Calculated properties

monoclinic ZrO2 (space group P2_1/c, no. 14), Zr self-interstitial, charge +3, spin 1/2, about C1 symmetry, nucleus: Zr with 7 O at 2.01 to 2.26 Å, 2.96 Å from the atom with the most spin by DD-PBE0 on HSE06 geometries (remark: not checked against measurements) → quadrupole coupling eQVzz/h of ⁹¹Zr -32.6 MHz